Simulation summary

Mg24 N15 P1 [R-3]
functional: r2SCANh
theoretical band gap: 2.50 eV

In1 O2 Rb1 [Pna2_1]
functional: r2SCAN
density ρ: 4.94 g/cc
decomposition energy (negative if stable): 60 meV atom⁻¹
cohesive energy: 3.88 eV per atom

(012)-oriented F24 K4 Ru1 Sb3 surface [Pmmm]
functional: r2SCAN
surface energy γ: 0.16 J m⁻²

Na2SiO3 (sodium metasilicate) [Cmc2_1], interstitial H atom (H_i)
functional: derived from HSE06, and from the study of a defect (r2SCAN, against HSE06's band edges)
H⁺ formation energy at the hydrogen donor level: 2.68 eV

Pb1 S2 Sr1 [I4_1/amd]
functional: DD-r2SCANH with spin-orbit coupling
theoretical band gap: 1.76 eV

Co1 Sc1 Si1 [Pnma]
functional: r2SCAN, from the Fermi surface
⟨ω_p⟩: 1.32 eV

Zr2GeSeS4 [R3m]
functional: HSE06
theoretical direct gap E_g^dir: 1.33 eV
theoretical E_g (with SOC): 0.62 eV

HgCo3Si4O11Cl2 [Cm]
functional: r2SCAN+U+rVV10
remark: the magnetic order is undecided
maximum on-site magnetic moment: 2.60 Bohr magnetons
net magnetization: 0.38 T
ferromagnetic stabilization energy relative to the lowest competing magnetic order: 0.0 meV per magnetic atom

Ge1 O1 Sr3 [R-3]
functional: r2SCAN
remark: the magnetic order is undecided
magnetic moment: 0.00 μ_B/atom

PbSiTeO6 [P312]
functional: HSE06
theoretical direct gap E_g^dir: 4.05 eV
theoretical E_g (with SOC): 3.70 eV

O4 Pd1 Zr1 [Cmmm]
functional: r2SCAN
E_f: -2.01 eV per atom

Al6 Ga8 O32 Sr12 Te1 [I-4]
functional: r2SCAN
density ρ: 4.08 g/cc
decomposition energy (negative if stable): 11 meV atom⁻¹
cohesive energy: 5.53 eV per atom

Ba2GaRhSe5 [P-1]
functional: r2SCAN
theoretical band gap: 1.01 eV

Pt3 S4 Se4 Ta2 [Pbam]
functional: HSE06
theoretical band gap: 1.05 eV

(11-28)-oriented C2 Sc1 W1 surface [P6_3/mmc]
functional: r2SCAN
work function φ: 4.05 eV

Al1 Hf3 Li1 Ni1 Pd2 Sn2 [Imm2], neutral vacant Ni site (VNi)
functional: r2SCAN
change in total cell magnetization due to one vacancy: 0.00 Bohr magnetons

(10-10)-oriented Ba2 Cl2 K1 P1 surface [P6_3mc]
functional: band alignment in G0W0 (on r2SCAN's bands)
remark: about 0.9 eV less on a face of like energy
IP (G0W0): 4.17 eV
E_vac − E_CBM (G0W0, most stable face): 1.43 eV

Ba4CuNiTi2O12 [C2/m]
functional: r2SCAN
density ρ: 5.91 g/cc
decomposition energy (negative if stable): 42 meV atom⁻¹
cohesive energy: 5.57 eV per atom

Cd1 Mg1 Te2 [I-42d]
functional: HSE06
hole Fermi surface complexity factor (HSE06): 1.8
hole mass m_h along the lowest-mass direction with the HSE06 hybrid functional: 0.69 mₑ
m_h* in the heaviest direction (HSE06): 0.71 mₑ
minimum same-k energy spacing between the topmost valence band and the next near the valence band maximum in HSE06: 0.00 eV
assured p-type complexity factor at the HSE06 level: 1.8
assured valence-band density of states effective mass at the HSE06 level: 1.04 mₑ

BaBi2O4 [C2/m]
functional: r2SCAN+U
shear modulus: 10 GPa
modulus of elasticity: 26 GPa

(001)-oriented Cu1 K1 Sn1 Te2 surface [Pnma]
functional: r2SCAN
surface energy γ: 0.19 J m⁻²

(11-20)-oriented B2 O6 S1 surface [R32]
functional: r2SCAN+rVV10
surface energy γ: 0.13 J m⁻²

Ag1 In5 Se4 Te4 [P-42m]
functional: r2SCAN+rVV10
shear modulus: 14 GPa
modulus of elasticity: 37 GPa

Ca2 Ge3 La3 [P6_3/mcm]
functional: r2SCAN
E_f: -0.84 eV per atom